Simulation summary

formula	system	method	remark	ΔE_rxn (species adsorbed separately) [eV]
BF(ads) → B(ads) + F(ads) on Mo(321) with 23.4 B atoms per nm² preadsorbed	supercell area of 1.11 nm²	optB88-vdW//rev-vdW-DF2	not checked against measurements; the surface itself rearranges; the layer rearranges into a lower form than its reference; the layer has a lower arrangement that the search missed	0.39
surface reaction SiN(C(CH3)(NCH3))(CH3)(ads) → Me-amd(ads) + Si(ads) on Ru(0001)	Me-amd: N,N'-dimethylacetamidinate	optB88-vdW//rev-vdW-DF2	not checked against measurements	-0.24